Calculated properties

HSE run on Bi₂Te₂O₇ (space group C2/m) finished: calculated band gap = 3.6 eV
r²SCAN run on CrAl3 (space group I4/mmm), (110) surface finished: work function = 4.4 eV
a photodiode's simulation (drift-diffusion, with HSE06's gap and AMSET on r²SCAN's bands) run on K₂Sn(BO₃)₂ (space group R3̄m), wavelength: 213, thickness: 1000, diameter: 30, bias: 2, gap: HSE06, bands: semilocal finished: photodiode bandwidth = 3.12 GHz, quantum efficiency at 213 nm = 76 %, bandwidth-efficiency product = 2.38 GHz, saturation current density = 953.0 A/cm²
r²SCAN run on LaHfN₂ (space group R3̄m) finished: calculated band gap = 0.0 eV
HSE run on Cu₂InAlS₄ (space group I4̄) finished: calculated least direct gap = 2.07 eV
r²SCAN run on orthorhombic BaCl2 (space group Pnma) finished: density = 3.89 g/cm³, energy above competing phases = -2870 meV/atom, cohesive energy = 4.47 eV/atom [experiment: density = 3.86 g/cm³ (anhydrous), cohesive energy = 1282 kJ/mol (298 K, standard enthalpy of atomisation)]
r²SCANh run on Cu₂MoO₅ (space group C2/m) finished: volume = 13 Å³/atom
a model fitted to full electron-phonon transport (PBEsol, on bands fitted to HSE06's, with spin-orbit coupling) run on CuCdAlTe₃ (space group Cm) finished: best power factor with electrons, as a mean over directions, by a model fitted to full matrix elements = 11 μW/(cm K²)
r²SCAN run on Ta4CN (space group C2/m), (111) surface finished: work function = 4.0 eV
r²SCAN, intrinsic part, bands filled at 300 K run on TiTe₅ (space group Cmcm) finished: spin Hall conductivity in r2SCAN with the spin along its own flow = 107 ħ/e S/cm, spin Hall conductivity in r2SCAN = 80 ħ/e S/cm
r²SCAN+rVV10 run on Nb3Cl7 (space group Cmce) finished: shear modulus = 23 GPa, Young's modulus = 55 GPa
HSE run on KLa5Te8 (space group I-4) finished: lattice thermal conductivity along a at 300 K by the Boltzmann equation in HSE06 = 0.97 W/(m K), lattice thermal conductivity along b at 300 K by the Boltzmann equation in HSE06 = 0.97 W/(m K), lattice thermal conductivity along c at 300 K by the Boltzmann equation in HSE06 = 1.15 W/(m K), free path beyond which half of the heat is carried at 300 K by the Boltzmann equation in HSE06 = 12.9 nm, mean lattice thermal conductivity with one isotope of each element at 300 K by the Boltzmann equation in HSE06 = 1.04 W/(m K), share of the heat-carrying phonons' scattering that is by four-phonon collisions at 300 K by the Boltzmann equation in HSE06 = 6.7 %
r²SCAN+U+rVV10 run on BaYbCo₄O₇ (space group Cc) finished: magnetic moment = 0.2 μB/atom
r²SCAN run on Ru₂TcGa (space group Fm3̄m) finished: volume = 14 Å³/atom
r²SCAN+rVV10 run on inverse spinel Mg2SnO4 (space group Imma), (001) surface finished: surface energy = 1.6 J/m2
r²SCAN+rVV10 run on BiIn2Se4 (space group Imma) finished: magnetic moment = 0.0 μB/atom
r²SCAN run on divanadium carbide (V₂C) (space group P3̄m1), (011̄1) face finished: work function = 4.7 eV
strained cells' levels (r²SCAN, without spin-orbit coupling) run on NaP₅ (space group Pnma) finished: holes' deformation potential = 1.1 eV
Boltzmann equation in r²SCAN run on stannite Cu2ZnSiTe4 (space group I-42m) finished: share of the lattice thermal conductivity that is tunnelling between modes at 300 K by the Boltzmann equation in r2SCAN = 1.37 %, ratio of the best direction's lattice thermal conductivity to the worst's at 300 K by the Boltzmann equation in r2SCAN = 1.27, lattice thermal conductivity in its worst direction at 300 K by the Boltzmann equation in r2SCAN = 7.32 W/(m K), mean width of the phonons, as a share of their frequency, in r2SCAN at 300 K = 1.0 %, mean lattice thermal conductivity at 300 K by the Boltzmann equation in r2SCAN = 8.63 W/(m K)
GGA-PBEsol run on LaNbSi3 (space group P63/mmc) finished: shear modulus = 82 GPa, Young's modulus = 201 GPa
r²SCAN run on Heusler PrAg₂In finished: formation energy = -0.4 eV/atom
HSE run on Ca₃(BO₃)P (space group P6₃/mmc) finished: calculated least direct gap = 3.35 eV
r²SCAN run on Ca₂ZnGa₃ (space group P6̄m2) finished: calculated band gap = 0.0 eV
r²SCAN+rVV10 run on arsenic pentasulfide (As₂S₅) (space group P2₁/c), (012) face finished: surface energy = 0.2 J/m2